Simulation summary

Within DD-PBE0 on HSE06 geometries, the iron-sulfur pair (Fe_Ga–S_N) in wurtzite GaN (charge 0, spin 2, about Cs symmetry, nucleus: Ga with 4 N at 1.90 to 1.97 Å, 3.27 Å from the atom with the most spin, mean of 2 alike) is found to have a ⁶⁹Ga quadrupolar coupling constant CQ of -13.9 MHz and a N↑ − N↓ in the atom's Voronoi cell of 0.006 electrons.